{"compound": "Ru(0001) slab with an ordered (2×2) overlayer of O adatoms in threefold hcp positions (¼ monolayer)", "system": "surface Ru atom (bonded to 9 Ru, and to N of the adsorbate; 1.2 Å below the adsorbate-free surface's top heavy atom) beside intact adsorbed tBuNH2, areal coverage of 0.99 per square nanometer", "method": "PBEsol ΔSCF on r²SCAN+rVV10 geometries", "remark": "its lab check passed, but had no case like this", "binding energy of the Ru 3d5/2 photoemission line (zero at the Fermi level, calibrated using one measured line) [eV]": 279.73, "XPS chemical shift of Ru 3d5/2 from the substrate component [eV]": -0.26}